Crystal & Space group & Case & Functional & Remark & Direction-averaged hole mass m_h (harmonic mean) [m_e] \\
\hline
HfSn2S4Se2 & C2/m & free-standing 2D crystal, 2 layers & r2SCAN+D3(BJ) & - & 0.254 \\
TlCrO2Cl2 & Pmm2 & - & LDA+U & doubtful & 2.615 \\